- Nb2NF7 (Ima2): r²SCAN+D4 magnetic moment per atom 0.00 μB per atom
- ScAl2Si2 (P-3m1): r2SCAN meta-GGA magnetic moment per atom 0.00 μB per atom
- BaMnZnP2 (I-4m2): r²SCANh magnetic moment per atom 0.00 μB per atom
- Nb6MoGe3B8 (P3m1): r2SCAN meta-GGA magnetic moment per atom 0.00 μB per atom
- Cd5Zr2S4Cl10 (P-3m1): HSE06+D3 magnetic moment per atom 0.00 μB per atom
- KAg2P4 (I4/mmm): r2SCAN meta-GGA magnetic moment per atom 0.00 μB per atom
- BaBeSb2 (P4/nmm): r²SCAN+rVV10 magnetic moment per atom 0.00 μB per atom
- ordered Cs0.75K0.25I (Pm-3m): r²SCAN+rVV10 magnetic moment per atom 0.00 μB per atom
- In4TeSe5 (Pm): r²SCAN+rVV10 magnetic moment per atom 0.00 μB per atom
- RuIr3B (R3m): r2SCAN meta-GGA magnetic moment per atom 0.00 μB per atom
- LiZnGa (P-6m2): r2SCAN meta-GGA magnetic moment per atom 0.00 μB per atom
- Na2TeI2Cl4 (Pnnm): r²SCAN+rVV10 magnetic moment per atom 0.00 μB per atom
- potassium isocyanate (Pnma): r2SCAN meta-GGA magnetic moment per atom 0.00 μB per atom
- Zr2Os (I4/mcm): r2SCAN meta-GGA magnetic moment per atom 0.00 μB per atom
- Sr2Ge2TeO9 (I222): DFT (PBEsol) magnetic moment per atom 0.00 μB per atom
- V5CN4 (P-6m2): r2SCAN meta-GGA (remark: the magnetic order is undecided) magnetic moment per atom 0.06 μB per atom
- Rb2In4O7 (P-31m): r2SCAN meta-GGA magnetic moment per atom 0.00 μB per atom
- Zr3N2 (Immm): DFT (PBEsol) magnetic moment per atom 0.00 μB per atom
- Cs2P2Se6 (Immm): r²SCAN+rVV10 magnetic moment per atom 0.00 μB per atom
- LiIn(CO3)2 (C2/c): HSE06 hybrid DFT magnetic moment per atom 0.00 μB per atom
- Nb3GaB4 (R-3m): r2SCAN meta-GGA magnetic moment per atom 0.00 μB per atom
- Li2MgAu3 (P4/mmm): r2SCAN meta-GGA magnetic moment per atom 0.00 μB per atom
- Ar2BiScF6 (Fm-3m): r2SCAN meta-GGA magnetic moment per atom 0.00 μB per atom
- CaYOs4 (F-43m): r2SCAN meta-GGA magnetic moment per atom 0.26 μB per atom
- Y2ZrTc (Pnma): r2SCAN meta-GGA magnetic moment per atom 0.00 μB per atom
- LiBiS2 (Fd-3m): HSE06 hybrid DFT magnetic moment per atom 0.00 μB per atom
- Th2AsPo5 (Amm2): r²SCAN+rVV10 magnetic moment per atom 0.00 μB per atom
- Na2MgSnTe4 (Pmn21): r²SCAN+rVV10 magnetic moment per atom 0.00 μB per atom
- LiBe2AlS4 (I-42m): r2SCAN meta-GGA magnetic moment per atom 0.00 μB per atom
- La4Bi3Te (Pm-3m): r2SCAN meta-GGA magnetic moment per atom 0.00 μB per atom
- CuBeF4 (P21/c): r²SCAN+rVV10 (remark: the magnetic order is undecided) magnetic moment per atom 0.00 μB per atom
- ordered LiHg0.5Cd0.5 (Fm-3m): r2SCAN meta-GGA magnetic moment per atom 0.00 μB per atom